orthorhombic Tl2SrO4 (Pnma) was studied in r2SCAN, where its energy above hull equals 0.0 meV/atom, its cohesive energy equals 3.96 eV/atom, its density equals 9.15 g/cm³ and its formation energy with spin-orbit coupling equals -1.460 eV/atom.